Computed values

Within hybrid DFT (HSE06), interstitially incorporated O close to where an amorphous Al2O3 film meets bixbyite-phase In2O3(001) (0.0 Å into the amorphous Al2O3 from interface 2, bonded to 1 Al + 1 In + 1 O at charge +2, bonded to 4 In at charge -2) (remark: one site in one model; a metastable level; this method missed its lab check; includes rebonding) is found to have a vertical level above valence band of bixbyite In2O3 (charge +1 to 0) of 3.28 eV, a relaxation energy after the vertical transition (charge +1 to 0) of 2.21 eV and a mass-weighted displacement ΔQ between the charge states (+1/0) of 10.9 amu^½ Å.